Computed values

crystal & system & functional & remark & electron energy at the peak of the ionization cross section [eV] \\
\hline
gaseous Ga(NMe2)3 & name: tris(dimethylamido)gallium & binary-encounter-Bethe (BEB) theory on G0W0 levels//ωB97X-D3(BJ) & not checked against measurements & 74 \\
gaseous COCl2 & name: carbonyl chloride & binary-encounter-Bethe (BEB) theory on G0W0 levels//ωB97X-D3(BJ) & not checked against measurements & 79 \\
gaseous AsH2(SiH3) & name: (silyl)arsine & binary-encounter-Bethe (BEB) theory on G0W0 levels//ωB97X-D3(BJ) & not checked against measurements & 56 \\
gaseous Zn(tBu)2 & name: bis(tert-butyl)zinc & binary-encounter-Bethe (BEB) theory on G0W0 levels//ωB97X-D3(BJ) & not checked against measurements & 74 \\
gaseous Bi(SH)3 & name: tris(sulfanyl)bismuth & binary-encounter-Bethe (BEB) theory on G0W0 levels//ωB97X-D3(BJ) & not checked against measurements & 56 \\
gaseous HNMe2 & name: dimethylamine & binary-encounter-Bethe (BEB) theory on G0W0 levels//ωB97X-D3(BJ) & not checked against measurements & 76 \\
gaseous SnMe3(CH2SiMe3) & name: trimethyl(trimethylsilylmethyl)tin & binary-encounter-Bethe (BEB) theory on G0W0 levels//ωB97X-D3(BJ) & not checked against measurements & 66 \\
gaseous BCl2(hmds) & name: (bis(trimethylsilyl)amino)dichloroborane & binary-encounter-Bethe (BEB) theory on Hartree-Fock orbitals with an ωB97M-V threshold & not checked against measurements & 73 \\